formula	symmetry	case	theory	remark	substitution energy [eV]
PbSnSSe	P3m1	chlorine-on-selenium substitution, 1-in-9 replacement	PET-OMat-S (machine-learned potential)	doubtful: it includes the strain energy of another functional's geometry	-0.69
α-Ta2C	P-3m1	phosphorus-on-carbon substitution, 1-in-9 replacement	MACE-MPA-0 (machine-learned potential)	-	1.47
ordered MgTe0.25Se0.75	P-43m	antimony-on-selenium substitution, 1-in-12 replacement	MACE-MPA-0 (machine-learned potential)	-	2.46
Li5CuO2S	P4/mmm	nitrogen-on-sulfur substitution, 1-in-4 replacement	SevenNet-0 (machine-learned potential)	-	3.46
B2 ScAl	Pm-3m	hafnium-on-scandium substitution, 1-in-16 replacement	PET-MAD-S 1.6 (machine-learned potential)	-	0.47
YCo4B	P6/mmm	lanthanum-on-yttrium substitution (20-fold site), 1-in-6 replacement	PBEsol	-	0.46
cubic SiP2	-	carbon-on-phosphorus substitution, 1-in-16 replacement	PBE	doubtful: it includes the strain energy of another functional's geometry	1.94
Cd4Zn2SSe5	P3m1	magnesium-on-zinc substitution (site 2 of 2), 1-in-6 replacement	MACE-MPA-0 (machine-learned potential)	-	-1.15
GeSi2	P1	Co substituting for Si (site 2 of 8), 1 in 16	PET-OMat-S (machine-learned potential)	-	1.70
SnSi5Ge6	P31m	phosphorus-on-germanium substitution (site 3 of 3), 1-in-18 replacement	PBEsol	doubtful: it includes the strain energy of another functional's geometry	0.27
CuPt-ordered Ga0.5Al0.5As	R3m	silicon-on-gallium substitution, 1-in-7 replacement	PBE	doubtful: it includes the strain energy of another functional's geometry	1.44
TaNbO5	Pm	bromine-on-oxygen substitution (next to 2 Ta), 1-in-20 replacement	r²SCAN	doubtful: it includes the strain energy of another functional's geometry	4.41
Ga2NAs	R3m	carbon-on-nitrogen substitution, 1-in-7 replacement	r²SCAN	-	0.91
PdNi	P-6m2	gold-on-nickel substitution, 1-in-18 replacement	PBEsol	-	-0.08
AgAu7	Fm-3m	palladium-on-gold substitution (next to 2 Ag and 10 Au), 1-in-28 replacement	r²SCAN	-	-0.33
TaSi2	P3112	zirconium-on-tantalum substitution, 1-in-9 replacement	PBE	doubtful: it includes the strain energy of another functional's geometry	-0.28
Al2PSb	P-4m2	Ge substituting for Sb, 1 in 8	r2SCAN+SOC	doubtful: it includes the strain energy of another functional's geometry	1.00
In4AlN2Sb3	Cm	germanium-on-antimony substitution (next to 4 In), 1-in-9 replacement	PBE	-	0.21
YSc2AlN4	Pmmm	carbon-on-nitrogen substitution (next to 2 Al and 4 Sc), 1-in-16 replacement	SevenNet-0 (machine-learned potential)	-	3.18
ordered Cd0.25Zn0.75S0.75Te0.25	P3m1	arsenic-on-tellurium substitution, 1-in-4 replacement	PBEsol	-	0.62
Hf2ZrS2Se4	Cm	chlorine-on-selenium substitution (site 4 of 4), 1-in-12 replacement	r2SCAN+D3(BJ)	-	-0.58
PtNiCuAl3	R3m	gold-on-nickel substitution, 1-in-4 replacement	optB86b-vdW	doubtful: it includes the strain energy of another functional's geometry	-0.05
2H-MoSe2	-	indium-on-molybdenum substitution, 1-in-8 replacement	PBE+D3(BJ)	-	4.55
ordered WS1.5Te0.5	P3m1	arsenic-on-sulfur substitution (site 3 of 3), 1-in-12 replacement	rev-vdW-DF2	-	1.78
Ta3AlC2	P63/mmc	oxygen-on-carbon substitution, 1-in-16 replacement	PBE	-	-0.89
Ge3N4	I-43d	bismuth-on-germanium substitution, 1-in-12 replacement	r²SCAN	doubtful: it includes the strain energy of another functional's geometry	4.12
zinc-blende AlN	-	silicon-on-nitrogen substitution, 1-in-27 replacement	r²SCAN	doubtful: it includes the strain energy of another functional's geometry	9.49
In2AlSb3	P3m1	Cd substituting for In (site 4 of 4), 1 in 12	revTPSS	doubtful: it includes the strain energy of another functional's geometry	0.42
NiCoSi4	R-3m	platinum-on-nickel substitution, 1-in-4 replacement	PBE	-	0.08
1T-TiTe2	P-3m1	I substituting for Te, 1 in 18	PBE+D3(BJ)	-	-0.37
Nb5Si3	Fmmm	zinc-on-silicon substitution (10-fold site), 1-in-12 replacement	MACE-MPA-0 (machine-learned potential)	-	1.77
GeSSe	-	chlorine-on-sulfur substitution in a sheet, 1-in-12 replacement	PBEsol	doubtful	-1.14